Computed values

NaNCO (R-3), lattice parameters set to AgNCO values; r2SCAN (remark: without LO-TO splitting); maximum zone-center phonon frequency (no LO-TO splitting): 2195 cm⁻¹